## O vacancy near the amorphous SiO₂/β-Ga₂O₃(2̄01) interface, 3.1 Å into the amorphous SiO2 from interface 2, at a site bonded to 2 Si
r2SCAN meta-GGA results
remark: one site in one model; shallow levels aren't counted; includes a wider rearrangement of the stack; its rebonding leaves an atom further out short of a bond
stable charge state at EF = VBM of β-Ga₂O₃: 2 e
preferred charge state for Fermi level at CBM (β-Ga₂O₃): 0.00 e